Ga4In3P6As (Cm), biaxial ε∥ = -0.75%, (100) plane
functional: r2SCAN
volume per atom: 22.6 Å^3/atom

SrSnS2 (Amm2)
functional: PET-OMAD-S (machine-learned potential)
volume per atom: 23.9 Å^3/atom

AlB3As4 (R3m), +3% strain applied along the [1-100] axis
functional: PBEsol
volume per atom: 16.0 Å^3/atom

GaIn2BN4 (R3m)
functional: r2SCAN
volume per atom: 12.2 Å^3/atom

WVZr (Imma), +2.4% strain applied along the [001] axis
functional: PET-MAD-S 1.6 (machine-learned potential)
volume per atom: 17.8 Å^3/atom

Mo5WTa2 (I4/mmm)
functional: PBEsol
volume per atom: 15.9 Å^3/atom

Li3Ag5 (P4/mmm), biaxial ε∥ = -0.5%, (110) plane
functional: r2SCAN
volume per atom: 17.5 Å^3/atom

Ga2AlBP3Sb (P3m1), +1.5% biaxial strain in the (0001) plane
functional: r2SCAN
volume per atom: 20.5 Å^3/atom

Mn2Fe3Pd2Ni3 (P4/mmm)
functional: PET-OMat-S (machine-learned potential)
volume per atom: 12.7 Å^3/atom

In4GaAsSb4 (Imm2)
functional: r2SCAN
volume per atom: 32.6 Å^3/atom

KSbF6 (Fm-3m)
functional: PBEsol
volume per atom: 23.2 Å^3/atom

Sn2Se3Te (R3m)
functional: rVV10
volume per atom: 28.4 Å^3/atom

Sc4ZnAs4S (R3m), -0.5% strain applied along the [11-20] axis
functional: PBEsol
volume per atom: 26.0 Å^3/atom

MgCd2HgTe4 (P3m1), P3m1 order with 30% unlike pairs
functional: PBEsol
volume per atom: 33.9 Å^3/atom

Co2Ru3 (I4/mmm)
functional: PBEsol
volume per atom: 12.2 Å^3/atom

LiAu6Mn (C2/m)
functional: PBEsol
volume per atom: 16.1 Å^3/atom